formula	space group	case	theory	remark	result
TiN(111), with a full layer of O in the places of the next N	-	band of the symmetric Ti-O stretch of O bonded to three Ti (the higher in wavenumber of 2 such; one mode per cell), A_cell = 0.9 nm²	rev-vdW-DF2	such values missed their lab check in r2SCAN+rVV10; an idealized termination	harmonic wavenumber 597 cm-1
α-quartz SiO2(0001) with 9.7 geminal silanols per nm²	-	band of the bend of OH bonded to Si (mixed with the antisymmetric Si-O stretch of OH bonded to Si; 6 modes per cell) at the reacting site before the step O-H* + HfCl4 → O-HfCl3* + HCl, 1.4 nm² cell	DFT (PBEsol)	such values missed their lab check in r2SCAN+rVV10	harmonic wavenumber (intensity-weighted mean) 1053 cm-1
(2×1)-reconstructed Si(100) surface with each dimer capped by one NH2 and one H and all NH2 on the same side of the row	-	band of the umbrella of CH3 bonded to N (3 modes per cell) at the reacting site after the step N-H* + Hf(NEtMe)4 → N-Hf(NEtMe)3* + HNEtMe, A_cell = 1.2 nm²	r2SCAN+rVV10	the product may have lower forms	harmonic wavenumber (intensity-weighted mean) 1434 cm-1
β-Si3N4(0001) with 6.0 OH and 6.0 NH per nm²	-	band of the Si-O stretch of OH bonded to Si (4 modes per cell) at the reacting site before the step O-H* + Hf(NMe2)4 → O-Hf(NMe2)3* + HNMe2, 1.5 nm² cell	rev-vdW-DF2	such values missed their lab check in r2SCAN+rVV10	harmonic wavenumber (intensity-weighted mean) 890 cm-1
Ru(0001), with a quarter layer of O in hcp hollows (2×2)	-	band of the rock of CH3 bonded to N (mixed with the antisymmetric N-C stretch of CH3 bonded to N; the lower in wavenumber of 2 such; 12 modes per cell) at the reacting site after the step Ti(NMe2)4 → Ti(NMe2)3* + NMe2*, 1.0 nm² cell	DFT (PBEsol)	such values missed their lab check in r2SCAN+rVV10; the product may have lower forms	harmonic wavenumber (intensity-weighted mean) 1050 cm-1
α-Al2O3	R-3c	C on O's site next to a vacancy of O, charge -1, C1 symmetry, local vibrational mode: the 2nd highest of 2	RPBE at r2SCAN's lattice	its lab check passed, but had no case like this; may lie within the host's longitudinal optical band	harmonic wavenumber 904 cm-1
2H-moly disulfide	#194	Va_S–C_S pair, 2H polytype, at the measured lattice, charge 0, C3v symmetry, local vibrational mode: the 2nd highest of 2	r2SCAN meta-GGA	-	harmonic wavenumber 534 cm-1; harmonic wavenumber (¹³C in place of ¹²C at the defect's C) 519 cm-1
clean Ir(111) surface	-	band of the antisymmetric Mo-F stretch of F bonded to Ir and Mo (one mode per cell) at the reacting site after the step MoF6 → MoF5* + F*, A_cell = 1.0 nm²	r2SCAN+rVV10	such values missed their lab check in r2SCAN+rVV10; the product may have lower forms	harmonic wavenumber 340 cm-1